Computed values

- InGaZnO4 with an amorphous structure, O atom (bonded to 1 Ga and 3 Zn; 2.78 Å from the defect) at an O vacancy holding one H (charge -1; as H on metal; the missing O was bonded to 3 In and 1 Ga; nearest metals Ga at 1.5 Å, Zn at 1.9 Å, Ga at 2.2 Å, Zn at 3.2 Å and Ga at 3.3 Å): LAK on r2SCAN geometries (remark: such values missed their lab check; a learned potential made the glass; metals trap two of the electrons, and in HSE06 such forms are almost never as stable as charge +1) ¹⁷O QCC (C_Q) -3.17 MHz
- amorphous multicomponent oxide with In, Ga and Zn cations in a mole ratio of 1:3:2, O atom (bonded to 2 Ga and 1 Zn; 3.28 Å from the defect) at an O vacancy (charge 0; the missing O was bonded to 1 In, 1 Ga and 1 Zn; nearest metals Zn at 1.7 Å, In at 2.0 Å, Ga at 2.6 Å, Zn at 3.2 Å and Ga at 3.6 Å): LAK on r2SCAN geometries (remark: such values missed their lab check; a learned potential made the glass) ¹⁷O QCC (C_Q) 5.22 MHz